Calculated properties

With r2SCAN, we obtain for YbHgPb [P63/mmc] a volume per atom of 26.9 Å³ per atom.
With r2SCAN, we obtain for Np2Ti [P6/mmm] a formation enthalpy of 0.01 eV/atom.
Calculations on the (0001) surface of Re5Os3Pd4 [P3m1] with r2SCAN yield a γ_surf of 1.41 J m⁻².
With r2SCAN, we obtain for Sr2PdH4 [Cmc21, #36] a volume per atom of 15.7 Å³ per atom.
Calculations on Li6CaHfO6 [R3, #146] with r2SCAN yield a crystallographic density D_x of 4.13 g/cc, an energy above the lowest-energy combination of other phases of 59 meV atom⁻¹ and an atomization energy per atom of 5.05 eV/atom.
With PBEsol, we obtain for Ce2Co3Ge5 [Ibam, #72] a common logarithm of the Kondo scale T_K in K of 3.4, a fraction of time with no 4f electrons on Ce within the Kondo model of 31 % and a 4f hybridization strength averaged over the 3 eV below the Fermi level of 143 meV.
With r2SCAN+rVV10, we obtain for CsMoI4 [R3m] a formation enthalpy of -0.82 eV/atom.
Calculations on Cd2CrO4 [Fd-3m, #227] with r2SCAN+U (remark: the magnetic order is undecided) yield a largest atom-resolved magnetic moment of 1.57 μ_B, a saturation magnetisation μ_0M_s of 0.26 T and an energy gain of the FM state over the most stable alternative spin configuration of 0.0 meV per magnetic atom.